Computed values

a-InGaZnO4, Ga atom (bonded to 4 O; 3.12 Å from the defect) at an O vacancy holding two H (charge 0; as two H on metals; the missing O was bonded to 3 In and 1 Zn; nearest metals Zn at 1.9 Å, In at 2.2 Å, In at 2.2 Å, In at 2.3 Å and Zn at 3.0 Å)
functional: r2SCAN meta-GGA
remark: not checked against measurements; a learned potential made the glass; with the core hole its sign may differ
initial-state Ga 1s binding-energy shift (relative to its element's mean in the defect-free film): -0.09 eV
initial-state Ga 1s binding-energy shift (relative to the same atom without the defect): 0.02 eV